First-principles data

CH3C(CH3)CH3 adsorbed on N-terminated ε-TaN(10-11)
functional: rev-vdW-DF2
shortest C–Ta bond length between adsorbate and surface: 2.33 Å
shortest H–Ta bond length between adsorbate and surface: 2.04 Å
length of the C–C bond in the adsorbed state: 1.53 Å
internal C-H bond length of the adsorbate: 1.16 Å